First-principles data

| Formula | Symmetry | Case | Theory | Remark | Result |
|---|---|---|---|---|---|
| lanthanum tantalum oxide LaTaO4 | I-4m2 | using the YTaO4 cell parameters | PBEsol | - | mean distance to the nearest neighbour 1.983 Å; mean distance from the La site to its 4 nearest neighbours 2.162 Å |
| Hf2ZrC2N | I4mm | - | PET-MAD-S 1.6 (machine-learned potential) | without LO-TO splitting | highest zone-center phonon frequency 579 cm⁻¹ |